At the PBEsol on r2SCAN+rVV10 geometries level, a vacuum-separated ZrO2 (-111) slab containing 6 cation layers and constructed from the monoclinic structure (space group P21/c) (2×1 cell, bare, doped with 2 Al for Zr and 1 O vacancy per 89 Å² cell, dopants in the second cation layer) (remark: not checked against measurements) shows an E_sol (α-Al2O3 and m-ZrO2 references) of 1.315 eV per Al and a vacuum-level step change ΔΔE_vac (doped minus undoped, dopant side minus opposite side) of -0.20 eV. According to r2SCAN on r2SCAN+rVV10 geometries, a free-standing (101) film of 6 cation layers cut from anatase (I41/amd) TiO2 (2×1 cell, bare, doped with 2 Al for Ti and 1 O vacancy per 39 Å² cell, dopants in the second cation layer) (remark: not checked against measurements) has a solution energy (taking up corundum and giving off rutile TiO2) of 0.783 eV per Al and a vacuum-level step change ΔΔE_vac (doped minus undoped, dopant side minus opposite side) of 0.13 eV.